Simulation summary

With r2SCAN, we obtain for hexagonal MgTiO2 (P-6m2, No. 187) a net magnetic moment μ of 0.00 μB per atom.